DFT results

When LuAlO3 (P63/mmc) is calculated with revPBE, the mean atomic volume is 11.9 Å³/atom.
We ran GGA-PBEsol on GaBP2 (P3m1) (under biaxial strain of -0.5% in the (0001) plane) and found that its strain perpendicular to the (0001) plane is 0.140 %.
When InBPAs (R3m) is calculated with PET-OMat-S+D3(BJ) (machine-learned potential), the ΔEf is 0.14 eV/atom.
When InAl2P3 (Pmm2) (+3% uniaxial strain along [010]) is calculated with MACE-MPA-0 (machine-learned potential), the mean atomic volume is 22.8 Å³/atom.